First-principles data

- (001) zinc diarsenide surface in P43212, 9.7 Å film: r2SCAN+D3(BJ)-ATM electron affinity 3.6 eV
- Mo3Rh in Pm-3n: DFT (r2SCAN) density of states within about 0.4 eV of the Fermi level 1.134 states/eV per atom
- SrRhPdP2 in I-4m2, Pd-site In, 1 in 5: hybrid DFT (HSE06) (remark: doubtful: it includes the strain energy of another functional's geometry) substitution energy 1.9 eV
- Sn5BiSb4 in Fmmm, Sn-site As (next to 1 Bi and 5 Sb), 1 in 15: DFT (LDA) (remark: doubtful: it includes the strain energy of another functional's geometry) substitution energy 0.2 eV
- Au5AgSi in P4/mmm: AM05 density of states within about 0.4 eV of the Fermi level 0.304 states/eV per atom
- PH4Br in P4/nmm: r2SCAN+D3(BJ) hole mass (harmonic mean over directions) 2.388 m_e
- (110) CoPtCu2 surface in P4mm, 3.8 Å film: DFT (r2SCAN) surface energy 1.9 J/m2
- (100) BeOsSi surface in I4mm, 8.9 Å film: DFT (r2SCAN) mean distance to the nearest neighbour 2.361 Å, distance between the film's outermost nuclei 7.331 Å, shortest distance between two atoms 2.264 Å